r²SCAN+SOC run on TaW2Mo8 (C2/m), (001) surface, 11.9 Å film finished: density of electronic states g(E) within roughly 0.2 eV on either side of the Fermi level = 0.629 states/eV per atom
r²SCAN+SOC run on Au1 Pd3 Sn1 (C2/c) finished: density of electronic states g(E) within roughly 0.2 eV on either side of the Fermi level = 0.400 states/eV per atom
vdW-DF-cx run on Ca3MgAg2 (P4/mmm), (101) surface, 10.4 Å film finished: density of electronic states g(E) within roughly 0.2 eV on either side of the Fermi level = 0.719 states/eV per atom
r²SCAN+rVV10 run on O6 Sb1 Sr2 Tl1 (R3̄), Pb incorporated on the Tl sublattice (Pb_Tl), 1 out of 4 finished: substitutional energy = -0.25 eV
LDA run on Co2 Ni7(112̄0) slab (P3̄1m), d_slab = 4.2 Å finished: magnetic moment per atom = 0.93 μ_B/atom
HSE06 run on Au3 Co1 Ni2 Sn6 (C2/m), Pd incorporated on the Ni sublattice (Pd_Ni), doped with 16.7% palladium finished: density of electronic states g(E) within roughly 0.4 eV on either side of the Fermi level = 0.334 states/eV per atom
PBEsol run on Co1 Ni6 Pt1 (P4/mmm), neutral Pt antisite on the Co site (Pt_Co), relative to the pure elements, supercell of 32 atoms finished: defect formation energy = -0.20 eV
r²SCAN run on mercuric fluoride (HgF₂) (Fm3̄m) finished: lattice parameter a = 5.547 angstrom; vs experimental value: a = 5.54 Å (fluorite type)